DFT results

When a free-standing (1̄11) slab of monoclinic (P21/c) HfO₂ with 6 cation layers (beryllium doping in the innermost layers, 1 Be in place of Hf plus 1 O vacancy per 44 Å², bare surfaces) is calculated with r2SCAN+rVV10 (remark: not checked against measurements), the solution energy (taking up wurtzite BeO and giving off monoclinic HfO2) is 3.384 eV per Be and the absolute difference in vacuum-level step between the doped and undoped films is 0.38 eV.